* CoH6Li3 in C2/m, monoclinic: r²SCAN avg. Bader vol. (Li) 3.4 Å³, avg. Bader vol. (Co) 11.7 Å³, avg. Bader vol. (H) 8.1 Å³
* NbNiB in C2/m: r²SCAN avg. Bader vol. (Nb) 12.2 Å³, avg. Bader vol. (Ni) 11.6 Å³, avg. Bader vol. (B) 9.1 Å³
* PdScZr in Cmcm, orthorhombic: r²SCAN avg. Bader vol. (Sc) 11.7 Å³, avg. Bader vol. (Zr) 20.2 Å³, avg. Bader vol. (Pd) 26.5 Å³
* AlFe6Zn2 in C2/m, monoclinic: r²SCAN avg. Bader vol. (Fe) 13.1 Å³, avg. Bader vol. (Zn) 12.5 Å³, avg. Bader vol. (Al) 8.1 Å³